Simulation summary

With DFT (r2SCAN), we obtain for cubic Ba2RhSbO6 [No. 225] a volume-normalised absorption cross-section of a small spherical particle in water over 400–700 nm of 4.2 μm²/μm³ and a volume-normalised absorption cross-section of a small spherical particle in water over 700–1350 nm of 1.3 μm²/μm³.

With DFT (r2SCAN), we obtain for orthorhombic Y3MgAgAu2Al2 [No. 38] a volume-normalised absorption cross-section of a small spherical particle in water over 400–700 nm of 18 μm²/μm³ and a volume-normalised absorption cross-section of a small spherical particle in water over 700–1350 nm of 5.2 μm²/μm³.

With DFT (r2SCAN), we obtain for monoclinic ZrRuZn11 [No. 12] a volume-normalised absorption cross-section of a small spherical particle in water over 400–700 nm of 13 μm²/μm³ and a volume-normalised absorption cross-section of a small spherical particle in water over 700–1350 nm of 4.8 μm²/μm³.

Calculations on monoclinic Zr4Ru2In5 [No. 10] with DFT (r2SCAN) yield a volume-normalised absorption cross-section of a small spherical particle in water over 400–700 nm of 13 μm²/μm³ and a volume-normalised absorption cross-section of a small spherical particle in water over 700–1350 nm of 4.2 μm²/μm³.